DFT results

According to r2SCAN+U, Bi2Ga2Cr2O9 (space group Pbam) has an average net Bader charge per Bi atom of 1.93 e, an average net Bader charge per Ga atom of 1.97 e, an average net Bader charge per Cr atom of 1.88 e and an average net Bader charge per O atom of -1.28 e.
At the r²SCAN level, LaPtSn<sub>2</sub> (space group Cmcm) shows an unscreened Drude plasma frequency ħω_p of 3.44 eV, a minimum unscreened ħω_p over polarizations of 2.69 eV, a lowest plasmon energy ħω_pl of 13.33 eV, an opaque-surface solar absorptance α<sub>sol</sub> of 48 %, a luminous transmittance of a 10 nm thick film of 24 % and a width of the energy range where the principal components of Re ε differ in sign of 0.00 eV.